{"formula": "eta-carbide-type Ni₂Ti₄O", "xc": "r2SCAN", "bulk modulus [GPa]": 170}
{"formula": "1L ZrNCl/Zr (0001) interface", "xc": "r2SCAN+rVV10", "remark": "the sheet didn't stay whole", "unrelaxed work of separation [J/m²]": 1.30, "spacing [Å]": 2.48, "work function of the contact [eV]": 4.39, "change of vacuum level on adding the sheet [eV]": 0.00464}
{"formula": "Pm-3m RbMnF3(111) on I41/amd LuVO4(110)", "xc": "r2SCAN+rVV10 with HSE06 band edges", "valence offset (film less substrate) [eV]": 1.75, "conduction offset (film less substrate) [eV]": 2.81}
{"formula": "GaAs (110)/Si₃Ge (112) [diamond structure (110)] heterostructure", "xc": "r2SCAN+rVV10 with HSE06 band edges", "valence offset (film less substrate) [eV]": -0.0966, "conduction offset (film less substrate) [eV]": 0.384}
{"formula": "Ni (001)/K2NiF4-type Sr₂TiO₄ (001)", "xc": "r2SCAN+rVV10", "remark": "this method failed a lab check: a work of adhesion's change between two substrates", "work of separation [J/m²]": 1.23, "work of adhesion (at most twice the metal's surface energy) [J/m²]": 1.23, "contact angle [degrees]": 125}
{"formula": "orthorhombic Sc₃P", "sg": "Pnma", "xc": "r2SCAN", "density [g/cm³]": 3.34, "energy above competing phases [meV/atom]": -2, "cohesive energy [eV/atom]": 4.76, "states at Fermi level [per eV per atom]": 0.53}
{"formula": "monoclinic Ti₁₅C₈", "sg": "Cm", "xc": "r2SCAN", "bulk modulus [GPa]": 158}
{"formula": "tetragonal Ga₂Ta₄N(102) surface", "sg": "P4/mmm", "xc": "r2SCAN", "surface energy [J/m2]": 1.88}